First-principles data

monoclinic hafnia, pair made of zirconium incorporated on the hafnium sublattice and lanthanum incorporated on the hafnium sublattice, charge 0, spin 1/2, about C1 symmetry, nucleus: O with 1 O at 2.09 Å and 4 Hf at 2.19 to 2.46 Å, 2.09 Å from the atom with the most spin
functional: HSE06
p-orbital spin population in the atom's PAW sphere: 0.386 electrons